Simulation summary

CrGaSe₃ (#11) was studied in r2SCAN+rVV10, where its b-axis hole mass mh,b equals 0.42 m₀, its m* of holes at 3° from the normal to (100) equals 2.7 m₀ and its hole mass 3° off the c-axis equals 14 m₀.
FrKSe₅ (#8) was studied in r2SCAN+rVV10, where its b-axis hole mass mh,b equals 0.74 m₀, its m* of holes at 24° from the normal to (100) equals 1.8 m₀ and its hole mass mh at 19 degrees from [101̄] equals 3.7 m₀.
Ag₂F₅In (#63) was studied in DFT-r2SCAN, where its c-axis hole effective mass equals 1.7 m₀ and its hole effective mass along the a axis equals 14 m₀.
C₆H₁₁Cl₅OZr (#2) was studied in r2SCAN+rVV10, where its effective hole mass along a direction 15 degrees from the crystallographic b axis equals 5.9 m₀, its hole effective mass at 19° from the a axis equals 7.6 m₀ and its hole mass 19° off the ab-plane normal equals 17 m₀.
Within r2SCAN+rVV10, Rb2USe2Br2 (I4/mmm) is found to have a hole effective mass in the ab plane of 5.5 m₀.
CsBeVTe3 (P21/m) was studied in r2SCAN+rVV10, where its [101] hole mass equals 0.18 m₀, its b-axis hole mass mh,b equals 0.97 m₀ and its hole mass mh at 2 degrees from [101̄] equals 7.0 m₀.
C₁₈H₂₆N₆O₁₀ (#2) was studied in r2SCAN+rVV10, where its hole effective mass at 10° from the a axis equals 6.7 m₀, its hole mass mh at 5 degrees from [011] equals 9.5 m₀ and its hole mass mh at 27 degrees from [011̄] equals 16 m₀.
I₂La₂O₄Si (#2) was studied in r2SCAN+rVV10, where its hole effective mass along the a axis equals 0.87 m₀ and its b-axis hole mass mh,b equals 3.1 m₀.